Calculated properties

DFT-r2SCAN run on a-InGaZnO (In:Ga:Zn = 1:1:2), O atom (bonded to 1 Ga and 2 Zn; to 1 Ga and 3 Zn without the defect; 2.92 Å from the defect) at an O vacancy (charge 0; the missing O was bonded to 1 In and 2 Zn; nearest metals In at 1.8 Å, Zn at 1.8 Å, Zn at 2.2 Å, Zn at 2.8 Å and In at 3.4 Å) (remark: such values missed their lab check; a learned potential made the glass) finished: C_Q(¹⁷O) = 3.10 MHz, electric-field-gradient (EFG) asymmetry η = 0.72